crystal; space group; system; theory; remark; apparent carrier density from the size of the mean Hall coefficient at 295 K [×10²² cm⁻³]; Hall mobility at 295 K per nm of mean free path [cm²/(V s)]
Ag2Sr3; R-3, no. 148; r2SCAN lattice parameters and atomic positions; HSE06 + Boltzmann transport with a constant mean free path; the same calculation in r2SCAN missed its lab check; 3.85; 0.547
Cu3Au-type ZnPt3; -; r2SCAN lattice parameters and atomic positions; PBEsol + Boltzmann transport with a constant mean free path; the same calculation in r2SCAN missed its lab check; 11.0; 0.835